DFT results

According to r2SCAN+rVV10, tetragonal AgGaSiSe$_4$ (No. 82) has a vibrational free energy at 50 K of 31 meV atom⁻¹, a vibrational free energy at 100 K of 26 meV atom⁻¹, a vibrational free energy at 200 K of 4 meV atom⁻¹, a vibrational free energy at 298 K of -28 meV atom⁻¹, a vibrational free energy at 600 K of -170 meV atom⁻¹ and a vibrational free energy at 1000 K of -417 meV atom⁻¹.